Simulation summary

We ran r2SCAN on HSE06 geometries on Pt on the Si site in β-Si₃N₄ (P6₃/m, #176) (q = +1, S = 1/2, approximate Cs symmetry) and found that its N↑ − N↓ summed over all N atoms is 0.59 electrons, its N↑ − N↓ summed over all Pt atoms is 0.38 electrons and its N↑ − N↓ summed over all Si atoms is 0.04 electrons.